With r2SCAN, we obtain for CdTe in F-43m (in uniaxial strain normal to (111), lateral lattice held) an E_strain at tensile strain ε = 1.2% of 1.0 meV atom⁻¹, an E_strain at tensile strain ε = 3% of 6.4 meV atom⁻¹, an E_strain at tensile strain ε = 6% of 24.9 meV atom⁻¹, an E_strain at tensile strain ε = 9% of 53.7 meV atom⁻¹, an E_strain at tensile strain ε = 12% of 90.1 meV atom⁻¹ and an E_strain at tensile strain ε = 13.5% of 109.9 meV atom⁻¹. Calculations on silicon carbide in P63mc, #186 (6H phase, sheared along [2-1-10] on (0001), remaining stresses zero) with r2SCAN yield a deformation energy (1.4% strain in shear) of 1.1 meV atom⁻¹, a deformation energy (3.5% strain in shear) of 6.9 meV atom⁻¹, a deformation energy (7% strain in shear) of 27.4 meV atom⁻¹, a deformation energy (10.5% strain in shear) of 61.0 meV atom⁻¹, a deformation energy (14% strain in shear) of 106.5 meV atom⁻¹ and a deformation energy (17.5% strain in shear) of 162.6 meV atom⁻¹.